First-principles data

Tricarbonyl(trimethylenemethane)ruthenium adsorbed on a full inhibitor layer of phenol (bound by phenol → C6H5O* + ½ H2; 5.6 per nm²), less one molecule per cell, on TiN(100) (clean surface) (1.78 nm² of surface per supercell) was studied in r2SCAN+rVV10 (remark: not checked against measurements), where its E$_{ads}$ of the molecule (negative = bound) equals -0.76 eV.

RuO4 adsorbed on chlorinated monoclinic HfO2(-111), with 2.3 terminal Cl and 6.9 bridging Cl per nm² (1.31 nm² cell) was studied in rev-vdW-DF2//r2SCAN+rVV10 (remark: not checked against measurements; includes the strain of a crowded layer), where its E$_{ads}$ of the molecule (negative = bound) equals -0.28 eV.

H2 adsorbed on methylated amorphous SiO2 (a model of SiOCH), with 2.8 Si-CH3 and 1.4 OH per nm², carrying the product of O-H* + Mo(cht)(CO)3 → O-Mo(CO)3(cht·H)* (lateral cell area 1.45 nm², under 10 Pa of gas) was studied in transition-state theory on ωB97M-V//r2SCAN+rVV10 (remark: not checked against measurements; one patch of a glass that a learned potential made; the precursor's own reaction is doubtful; the slab may have a lower form), where its log10 of the equilibrium fractional coverage by the intact molecule at 250 °C, ignoring reactions equals -7.7.

Within transition-state theory on rev-vdW-DF2//r2SCAN+rVV10, the reaction [C4H9S]* + TaCl5 → Cl* + [C4H9S]TaCl4 at a full inhibitor layer of butanethiol (bound by BuSH → C4H9S* + ½ H2; 6.1 per nm²), less one molecule per cell, on bare tungsten(110) (lateral cell area 1.48 nm², under 10 Pa of gas) (remark: not checked against measurements; from a constrained structure, not a true saddle; other bonds change too; the adsorbed precursor is ionized, so this holds only at about one per cell; the reference layer relaxed to a lower form; the top may be a constrained point on the way into the layer; with estimated vibrations) is found to have a log10 of the net rate per site in s⁻¹ at 250 °C, ignoring competing reactions of -5.4, a log10 of the net rate per site in s⁻¹ at 400 °C, ignoring competing reactions of -4.3 and a log10 of the net rate per site in s⁻¹ at 550 °C, ignoring competing reactions of -3.6.

Bis(2,4-dimethylpentadienyl)ruthenium adsorbed on a full inhibitor layer of (dimethylamino)trimethylsilane (bound by SiMe3(NMe2) → SiC5H14N* + ½ H2; 1.9 per nm²) on bare ruthenium(0001) (lateral cell area 1.57 nm², under 10 Pa of gas) was studied in transition-state theory on optB88-vdW//r2SCAN+rVV10 (remark: not checked against measurements; with estimated vibrations), where its log10 of the equilibrium fractional coverage by the intact molecule at 250 °C, ignoring reactions equals -7.8.